Computed values

r2SCAN+rVV10 run on C10H22N4O8 (P1) finished: mean Bader effective charge QB of C = 0.76 e, mean Bader effective charge QB of H = 0.35 e, mean Bader effective charge QB of O = -1.26 e, mean Bader effective charge QB of N = -1.29 e
r²SCAN run on CCoSiU (P4/nmm) finished: mean Bader effective charge QB of U = 1.89 e, mean Bader effective charge QB of Co = -0.69 e, mean Bader effective charge QB of Si = 0.87 e, mean Bader effective charge QB of C = -2.06 e
r²SCAN run on Ba3O6RhSc (R-3c) finished: mean Bader effective charge QB of Ba = 1.53 e, mean Bader effective charge QB of Sc = 2.01 e, mean Bader effective charge QB of Rh = 1.20 e, mean Bader effective charge QB of O = -1.30 e
r²SCAN run on Co8Rh2Pt (C2/m) finished: mean Bader effective charge QB of Co = 0.23 e, mean Bader effective charge QB of Rh = -0.47 e, mean Bader effective charge QB of Pt = -0.95 e
r2SCAN+rVV10 run on ordered FrI0.75Cl0.25 (Cmmm) finished: mean Bader effective charge QB of Fr = 0.83 e, mean Bader effective charge QB of I = -0.81 e, mean Bader effective charge QB of Cl = -0.88 e
r²SCAN run on Ruddlesden–Popper La2Na2O10Ti3 finished: mean Bader effective charge QB of Na = 0.89 e, mean Bader effective charge QB of La = 2.18 e, mean Bader effective charge QB of Ti = 2.30 e, mean Bader effective charge QB of O = -1.30 e
r²SCAN run on Ni2Sc2Ti (P4/mbm) finished: mean Bader effective charge QB of Sc = 1.44 e, mean Bader effective charge QB of Ti = 0.60 e, mean Bader effective charge QB of Ni = -1.75 e
r2SCAN+rVV10 run on Br5Ca2Fr3I2 (I4/mmm) finished: mean Bader effective charge QB of Fr = 0.85 e, mean Bader effective charge QB of Ca = 1.55 e, mean Bader effective charge QB of I = -0.80 e, mean Bader effective charge QB of Br = -0.81 e
r²SCAN run on CdNa2Pb (F-43m) finished: mean Bader effective charge QB of Na = 0.78 e, mean Bader effective charge QB of Cd = -0.43 e, mean Bader effective charge QB of Pb = -1.14 e
r2SCAN+rVV10 run on C4H6Ag2F6O7S2 (P-1) finished: mean Bader effective charge QB of Ag = 0.76 e, mean Bader effective charge QB of H = 0.14 e, mean Bader effective charge QB of C = 1.04 e, mean Bader effective charge QB of O = -1.34 e, mean Bader effective charge QB of S = 3.44 e, mean Bader effective charge QB of F = -0.67 e
r²SCAN run on AcCsO2 (P6_3/mmc) finished: mean Bader effective charge QB of Cs = 0.78 e, mean Bader effective charge QB of Ac = 2.18 e, mean Bader effective charge QB of O = -1.48 e
r2SCAN+rVV10 run on orange mercuric iodide (I4_1/amd) finished: mean Bader effective charge QB of Hg = 0.44 e, mean Bader effective charge QB of I = -0.22 e
r²SCAN run on Y2RuInC (P4/mmm) finished: mean Bader effective charge QB of Y = 1.66 e, mean Bader effective charge QB of Ru = -0.58 e, mean Bader effective charge QB of In = -1.16 e, mean Bader effective charge QB of C = -1.58 e
r2SCAN+U run on ZnInMoF6 (P312) finished: mean Bader effective charge QB of Zn = 1.51 e, mean Bader effective charge QB of In = 0.99 e, mean Bader effective charge QB of Mo = 2.16 e, mean Bader effective charge QB of F = -0.78 e
r2SCAN+rVV10 run on LiAg2Cl6 (P21/c) finished: mean Bader effective charge QB of Li = 0.91 e, mean Bader effective charge QB of Ag = 0.90 e, mean Bader effective charge QB of Cl = -0.45 e
r2SCAN+rVV10 run on Bi3I3O4Sr (I4mm) finished: mean Bader effective charge QB of Sr = 1.57 e, mean Bader effective charge QB of Bi = 1.78 e, mean Bader effective charge QB of O = -1.27 e, mean Bader effective charge QB of I = -0.61 e
r²SCAN run on AgBa3Pt (Cmmm) finished: mean Bader effective charge QB of Ba = 1.05 e, mean Bader effective charge QB of Pt = -1.81 e, mean Bader effective charge QB of Ag = -1.35 e
r²SCAN run on Pd15SbSn4 (P4/mmm) finished: mean Bader effective charge QB of Pd = -0.27 e, mean Bader effective charge QB of Sn = 0.86 e, mean Bader effective charge QB of Sb = 0.66 e
r²SCAN run on TaNb14V (P4/mmm) finished: mean Bader effective charge QB of Ta = -0.20 e, mean Bader effective charge QB of Nb = 0.00 e, mean Bader effective charge QB of V = 0.20 e
r²SCAN run on MgTi3N4 (Cmmm) finished: mean Bader effective charge QB of Mg = 1.72 e, mean Bader effective charge QB of Ti = 1.92 e, mean Bader effective charge QB of N = -1.87 e
r²SCAN run on Mg3Hg (R32) finished: mean Bader effective charge QB of Mg = 1.30 e, mean Bader effective charge QB of Hg = -3.89 e
r²SCAN run on HfNa2O6Re (I4/m) finished: mean Bader effective charge QB of Na = 0.90 e, mean Bader effective charge QB of Hf = 2.67 e, mean Bader effective charge QB of Re = 2.93 e, mean Bader effective charge QB of O = -1.23 e
r²SCAN run on BiCuS2 (Pm) finished: mean Bader effective charge QB of Bi = 1.23 e, mean Bader effective charge QB of Cu = 0.54 e, mean Bader effective charge QB of S = -0.88 e
r²SCAN run on F6InRu (R-3) finished: mean Bader effective charge QB of In = 2.23 e, mean Bader effective charge QB of Ru = 1.87 e, mean Bader effective charge QB of F = -0.68 e
r2SCAN+rVV10 run on Cs2PbICl3 (I4mm) finished: mean Bader effective charge QB of Cs = 0.87 e, mean Bader effective charge QB of Pb = 1.26 e, mean Bader effective charge QB of I = -0.73 e, mean Bader effective charge QB of Cl = -0.75 e
r²SCAN run on LaRuSn2 (Cmcm) finished: mean Bader effective charge QB of La = 1.44 e, mean Bader effective charge QB of Ru = -1.03 e, mean Bader effective charge QB of Sn = -0.20 e
r2SCAN+rVV10 run on C16H18CuO10 (P-1) finished: mean Bader effective charge QB of Cu = 1.24 e, mean Bader effective charge QB of H = 0.34 e, mean Bader effective charge QB of C = 0.31 e, mean Bader effective charge QB of O = -1.24 e
r2SCAN+rVV10 run on K6MnSe4 (P6_3mc) finished: mean Bader effective charge QB of K = 0.78 e, mean Bader effective charge QB of Mn = 1.04 e, mean Bader effective charge QB of Se = -1.43 e
r2SCAN+rVV10 run on C14H8AsF8N3S (C2/c) finished: mean Bader effective charge QB of C = 0.24 e, mean Bader effective charge QB of H = 0.12 e, mean Bader effective charge QB of As = 3.26 e, mean Bader effective charge QB of N = -1.33 e, mean Bader effective charge QB of S = 2.01 e, mean Bader effective charge QB of F = -0.70 e
r2SCAN+rVV10 run on Br5In2NaPb (Cmc2_1) finished: mean Bader effective charge QB of Na = 0.87 e, mean Bader effective charge QB of Pb = 1.19 e, mean Bader effective charge QB of In = 0.73 e, mean Bader effective charge QB of Br = -0.70 e
r2SCAN+U+rVV10 run on InTiSnCl6 (C2) finished: mean Bader effective charge QB of In = 0.85 e, mean Bader effective charge QB of Ti = 1.91 e, mean Bader effective charge QB of Sn = 1.34 e, mean Bader effective charge QB of Cl = -0.68 e
r²SCAN run on Ag2La2Pd (Amm2) finished: mean Bader effective charge QB of La = 1.44 e, mean Bader effective charge QB of Pd = -1.05 e, mean Bader effective charge QB of Ag = -0.92 e